When a primary knock-on gallium atom in gallium(III) nitride (GaN) in P63mc (wurtzite phase, primary knock-on atom with 4 N nearest neighbors, 192-atom simulation cell, T = 0 K, initial velocity along [-0.73 1 -0.27 -0.28], 43° from the vector to a nearest neighbor, aimed 1.0 Å wide of the N atom 3.6 Å ahead, one 61.6 eV recoil event) is calculated with DFT (r2SCAN) (remark: not checked against measurements), the potential energy over the perfect crystal's (at the trajectory's highest frame) is 47.34 eV.
We ran rev-vdW-DF2 on the reaction Ru(dmbd)(CO)3* + O* → Ru(dmbd)(CO)2* + CO2* on Ru(10-15) precovered with 5.9 O per nm² (1.69 nm² cell, dmbd: 2,3-dimethylbutadiene) (remark: this method missed its lab check on clean surfaces' barriers; the layer rearranges into a higher form than its reference, and a lower one may exist; the search may have missed a lower arrangement of the layer; the clean surface was searched harder than the layer; it binds differently on the clean surface; the clean surface's cell may differ in width; the clean surface's value is doubtful) and found that its energy of the transition state less that on the clean surface, both relative to the gas is 2.13 eV.
When an O vacancy near the interface of amorphous Al2O3 on monolayer MoS2 (3.7 Å into the amorphous Al2O3 from interface 1, at a site bonded to 3 Al) is calculated with r2SCAN+rVV10 (remark: one site in one model; includes a wider rearrangement of the stack; the defect moves or rebonds away from this site; not converged with the cell's size; a lower structure may be missing; the same calculation in HSE06 missed its lab check), the effective correlation energy U (charge +1) is -1.35 eV.
When tetragonal (P42/nmc) ZrO2 with Al on 12.5% of the cation sites and compensating vacancies on 3.12% of the O sites, with the dopants filling adjacent cation planes in turn, normal to the polar phase's c axis (stress-free, Zr28Al4O62 cell) is calculated with DFT-PBEsol (remark: not checked against measurements; the cell is held, and may deform if free; the atoms moved further after the cell was relaxed, which leaves some stress), the mean optical permittivity is 5.23.
We ran PBEsol on HSE06 geometries on an As–Sn defect pair (AsSi–SnSi) in alpha-quartz silicon dioxide in P3221 (charge 0, spin 1/2, about C1 symmetry, nucleus: Si with 4 O at 1.61 to 1.62 Å, 3.15 Å from the atom with the most spin) (remark: this charge is never the stable one; the isotropic part lacks core polarization) and found that its isotropic ²⁹Si hyperfine coupling a is -22.0 MHz and its axial ²⁹Si hyperfine coupling b (A∥ = a + 2b) is -2.94 MHz.
We ran hybrid DFT (HSE06) on interstitial Mo in MgZnSe2 in P-4m2 (an ordered alloy) and found that its distance from the Mo atom to its nearest neighbour, Se (charge +3) is 2.69 Å, its distance from the Mo atom to its nearest neighbour, Se (charge +2) is 2.64 Å, its distance from the Mo atom to its nearest neighbour, Zn (charge +1) is 2.60 Å, its distance from the Mo atom to its nearest neighbour, Zn (charge 0) is 2.57 Å and its distance from the Mo atom to its nearest neighbour, Zn (charge -1) is 2.52 Å.
When Zn2SnO4 (P4122) with Ti on 3.12% of the Zn sites (7.7×10²⁰ cm⁻³) (periodic array of neutral dopants, site beside 6 O, at the undoped r2SCAN lattice, no spin-orbit coupling) is calculated with DFT (r2SCAN) (remark: not checked against measurements), the mean energy of the lowest majority-spin Ti d level in the conduction band (above the valence band edge) is 2.70 eV, the bottom of the lowest majority-spin Ti d level in the conduction band (above the valence band edge) is 2.67 eV, the top of the lowest majority-spin Ti d level in the conduction band (above the valence band edge) is 2.73 eV, the filling of the lowest majority-spin Ti d level in the conduction band is 99 % and the share on Ti of the lowest majority-spin Ti d level in the conduction band is 80 %.
When an interstitial Re atom (Re_i) in niobium mononitride (NbN) in P-6m2 is calculated with DFT (r2SCAN), the Bader charge of Re is -0.01 e, the magnetic moment of Re is 0 μB, the relaxation volume is 25.8 Å³, the shortest Re-N distance is 1.83 Å and the shortest Re-Nb distance is 2.36 Å.
We ran optB88-vdW//rev-vdW-DF2 on H* on Si-terminated NiSi2(111) with Cl preadsorbed at a coverage of 9.5 nm⁻² (surface cell area 1.15 nm²) (remark: the same calculation in rev-vdW-DF2 missed its lab check on clean surfaces; the surface itself rearranges) and found that its formation energy (against H2(g)) is -0.11 eV and its change in adsorption energy from the clean surface (positive if weaker) is 0.19 eV.
We ran r2SCAN+rVV10 on the band of the bend of NH bonded to two Si (the higher in wavenumber of 2 such; 3 modes per cell) at the reacting site before the step N-H* + HfI4 → N-HfI3* + HI on (0001) surface of β-Si3N4 bearing 6.0 NH2 and 6.0 NH per square nanometer (cell area 1.5 nm²) (remark: such values missed their lab check in r2SCAN+rVV10) and found that its harmonic wavenumber (intensity-weighted mean) is 1219 cm-1 and its harmonic wavenumber with D in place of H is 1050 cm-1.
We ran optB88-vdW//rev-vdW-DF2 on the elementary step Ta(N(CH3)2)5(NH3)(ads) → Ta(N(CH3)2)5(NH2)(ads) + H(ads) on N-terminated ε-TaN(10-11) (remark: this method puts whole depositions too far uphill) and found that its reaction energy (each species adsorbed separately) is -2.04 eV.
When the removal of one surface atom as CCl4(g) on 4H-SiC(000-1):H (1 ML H on the top C layer) after substitution of 12.2 H nm⁻² by Cl (0.98 nm² surface cell) is calculated with rev-vdW-DF2//r2SCAN+rVV10 (remark: not checked against measurements; a rebuilt layer, which a real surface needn't reach; an upper bound; on the hexagonally stacked one of this polytype's two terraces), the removal energy (at the easiest site found, with any ligands taken from the surface) is 9.29 eV.
We ran r2SCAN ΔSCF on a N–P defect pair (NO–PSi) in zirconium orthosilicate (ZrSiO4) in I41/amd (charge -2, atom: P with 1 N at 1.57 Å, 2 O at 1.63 Å and 1 Si at 2.30 Å, part of the defect) (remark: such values missed their lab check, which had only other elements) and found that its core-level P 2p binding-energy shift (relative to P on Si's site at charge +1) is -4.00 eV, its initial-state part of the P 2p shift (relative to P on Si's site at charge +1) is -3.41 eV and its final-state (screening) part of the P 2p shift (relative to P on Si's site at charge +1) is -0.59 eV.
When the aqueous equilibrium [Au(NH2OH)(H2O)]⁺ + NH2OH ⇌ [Au(NH2OH)2]⁺ + H2O (ligand, in any protonation state: hydroxylamine) is calculated with ωB97M-V/SMD//B3LYP-D4 with 12 explicit outer waters (remark: this method missed its lab check; the method's mean absolute error on like measurements is 2.5 log units), the log10 of the binding constant at 25 °C is 7.0 and the standard Gibbs energy of reaction at 25 °C is -39.8 kJ/mol.
When the band of the C-C stretch of CH bonded to two C and Ru (mixed with the bend of CH bonded to two C and Ru; the higher in wavenumber of 2 such; 2 modes per cell) at the reacting site after the step RuCp2 → Ru(C5H5)* + C5H5* on Ir(111), with a quarter layer of O in fcc hollows (2×2) (cell area 1.0 nm²) is calculated with DFT-PBEsol (remark: such values missed their lab check in r2SCAN+rVV10; the product may have lower forms), the harmonic wavenumber (intensity-weighted mean) is 1354 cm-1.
We ran optB86b-vdW on r2SCAN geometries on an interstitial Sn atom (Sn_i) in Ti2CN in I41/amd (atomically ordered alloy) (remark: not checked against measurements; it pushes an atom of N off its site) and found that its solution energy (against bulk Sn) is 12.22 eV.